Calculated properties

We ran r²SCAN on a (100)-oriented La1 Ni2 Si2 surface (No. 139) (8.2 Å slab) (remark: doubtful: it includes the strain energy of another functional's geometry) and found that its γ_surf is 1.50 J m⁻².
When a sheet of beta-gallium(II) selenide (3 ML) is calculated with PBE0@PBE, the EA is 3.37 eV. Measurements on GaSe (phase not stated) find an electron affinity of 3.35 eV.
When the As_B^× defect in a sheet of boron arsenide (BAs) (32-atom supercell) is calculated with r²SCAN (remark: doubtful), the valence band maximum below the vacuum level is 5.43 eV.
When the Se_S defect (3-fold site) in Chevrel-phase Mo6SnS8 (Se doping level: 6.25%) is calculated with GFN1-xTB (tight binding), the DOS within ~0.4 eV of EF is 0.602 states/eV per atom.
When the v_Al^× defect (site 1 of 3) in Al1 Ga1 N2 (No. 8) (36-atom supercell) is calculated with GGA-PBE, the mean radial displacement of the defect's first coordination shell (positive outward) is 0.234 Å and the maximum host-atom displacement Δr_max is 0.242 Å.
We ran GGA-PBE on the (001) surface of rock-salt ScBi (Fm-3m) (18.0 Å film) (remark: doubtful: it includes the strain energy of another functional's geometry) and found that its γ_surf is 0.43 J m⁻².
We ran PET-OMat-S (machine-learned potential) on a (100)-oriented Ag2 Cu1 Sn1 surface (No. 31) (6.9 Å slab) and found that its γ_surf is 0.64 J m⁻².
When a sheet of S6 Sn2 Zr1 (No. 12) (2 ML) is calculated with PBE+D3(BJ), the cleavage energy Ecl is 0.35 J m⁻².
We ran PBE+D3(BJ) on Mo4 S3 Te5 (No. 6) and found that its mean layer spacing is 12.80 Å.
We ran r²SCAN on Pt2 S3 Te1 (No. 156) and found that its DOS within ~0.4 eV of EF is 0.211 states/eV per atom.
We ran r²SCANh on Bi substituting for Se (next to 2 Mo and 1 W) in WMoSe4 (Pmmn) (6.25% Bi) and found that its calculated gap between the highest occupied and lowest unoccupied levels is 0.000 eV.
We ran PET-MAD-S 1.6 (machine-learned potential) on Al1 Ga1 N1 P1 (No. 160) and found that its bulk modulus K is 98 GPa.